[PBEsol on HSE06 geometries] A-La2O3, Al at the La position adjacent to Y at the La position, charge +1, spin 1/2, about C1 symmetry, nucleus: La with 7 O at 2.33 to 3.17 Å, 3.17 Å from the atom with the most spin (remark: a lower, rearranged state exists; the isotropic part lacks core polarization): isotropic part of the ¹³⁹La hyperfine tensor = -9.39 MHz, b(¹³⁹La) (A∥ = a_iso + 2b) = 2.10 MHz